Within DFT (PBEsol), BiCs2F6 (Fm-3m) is found to have a lowest zone-center optical phonon frequency (negative if imaginary) of -27.81 1/cm.
A (110) slab of Pt5Fe (P4/mmm) (7.7-Å-thick slab) was studied in PET-OMat-S (machine-learned potential), where its γ_surf equals 1.99 J m⁻².
Cu4Ni3Co (Cmm2) was studied in r2SCAN meta-GGA, where its unit-cell parameter a equals 5.035 Å, its lattice parameter b equals 6.997 Å and its unit-cell edge length c equals 5.011 Å.
A neutral H interstitial in CuAu4 (C2/m) (30-atom supercell) was studied in HSE03, where its density of states within about 0.4 eV of the Fermi energy equals 0.231 states/eV per atom.
CdTlF2Br (P4mm) was studied in rev-vdW-DF2, where its conduction-band effective mass equals 0.73 m_0.
A (110) slab of Ag3Au2Pd2 (C2/m) (3.7-Å-thick slab) was studied in DFT (PBEsol), where its theoretical energy gap equals 0.00 eV.
Within HSE12s, a (11-20) slab of Nb3TiC2P2 (P3m1) (6.5-Å-thick slab) is found to have a work function Φ of 4.16 eV.
A sheet of SbS2 (C2/m) (4 layers) was studied in DFT-LDA, where its ionization potential (IP) equals 4.86 eV.
Within HISS, AgLaSeTe (R-3m) is found to have a theoretical smallest direct gap of 2.633 eV and a m_h* (harmonic average over directions) of 0.671 m_0.
Sc on the In site (site 2 of 2) in In3La9O2 (P-3m1) (on 1 of 6 sublattice sites) was studied in PET-OMAD-S (machine-learned potential), where its ΔE_sub equals 1.36 eV.
Within HSE06 hybrid DFT, the (010) surface of Ga2Al3As5 (Cm) (6.0 Å film) is found to have an electron affinity χ of 4.78 eV.
Ge on the Al site in AlGaLa (P6_3/mmc) (on 1 of 8 sublattice sites) was studied in PET-MAD-S 1.6 (machine-learned potential), where its ΔE_sub equals -0.56 eV.